4H-decorated Si vacancy near the Si3N4/Si(001) interface, at a depth of 3.8 Å in the Si from interface 1 | DFT-r2SCAN (remark: one site in one model; the defect moves or rebonds away from this site; includes a wider rearrangement of the stack; not checked against measurements) | E_b relative to 4 isolated H atoms (E_b > 0 if bound), E_F at the conduction band minimum of Si 11.73 eV